Crystal	Symmetry	Case	Functional	Remark	⁷⁷Se isotropic hyperfine constant a_iso [MHz]	⁷⁷Se anisotropic HFCC A_dip (A∥ = A_iso + 2A_dip) [MHz]
diamond cubic Si	Fd-3m	Ge on Si's site next to Se on Si's site, charge +1, spin 1/2, about C3v symmetry, nucleus: Se with 3 Si at 2.49 to 2.51 Å and 1 Ge at 2.66 Å, part of the defect, 2.66 Å from the atom with the most spin	PBEsol on HSE06 geometries	probably depends on the cell's size; the isotropic part lacks core polarization; in a test radical the isotropic part was over 25% off the all-electron value	1366	-0.64